First-principles data

- monoclinic Fe₄NiGa₂ in C2/m: PBEsol density of states N(E) averaged over approximately EF ± 0.4 eV 0.564 states/eV per atom, spin polarization P close to the Fermi level 3.09 %, highest spin magnetic moment among all atomic sites 2.173 μ_B
- monoclinic TaWSi₄ in C2/m, substitutional Sb impurity at the Si site (next to 5 Si, 4 Ta and 1 W), 1 in 24: TM density of states N(E) averaged over approximately EF ± 0.4 eV 0.240 states/eV per atom